Simulation summary

| Compound | Symmetry | System | Method | Calculated band gap [eV] | measured |
|---|---|---|---|---|---|
| RhRuSrAs₂ | No. 119 | - | DFT-HSE06 | 0.0 | - |
| MgSnO₃ (magnesium metastannate) | No. 11 | -0.8% uniaxial deformation along [010] | DSH | 5.9 | MgSnO3 (phase not stated): optical gap = 3.38 eV (film, direct allowed, spray-deposited from 1:1 Mg:Sn solution, annealed at 500 C, Tauc plot) |